DFT results

In2Ga2SSe3 [P3m1], +2% biaxial strain in the (0001) plane; r²SCAN+D3(BJ); volume 27 Å³ per atom
Cs2SnCdI6 [P4/m]; DFT (PBE); volume 46 Å³ per atom